First-principles data

With r2SCAN+rVV10, we obtain for BiZnO2Cl in P21/m a largest acousto-optic figure of merit for longitudinal sound of 66.54 10⁻¹⁵ s³/kg, a largest Brillouin figure n⁷p²/ρv of 611 10⁻⁹ m² s/kg, a change of the mean refractive index with pressure of 41.27 10⁻³ per GPa and a largest stress-optic coefficient of 43.63 per TPa.

With r2SCAN+rVV10, we obtain for orthorhombic magnesium germanium nitride a largest acousto-optic figure of merit for longitudinal sound of 2.05 10⁻¹⁵ s³/kg, a largest Brillouin figure n⁷p²/ρv of 46.0 10⁻⁹ m² s/kg, a change of the mean refractive index with pressure of -3.27 10⁻³ per GPa and a largest stress-optic coefficient of 4.28 per TPa.